Calculated properties

crystal	symmetry	theory	surface energy per unit area [J m⁻²]
ScNbFeAl₃(022̄1) surface	No. 160	DFT (r2SCAN)	1.85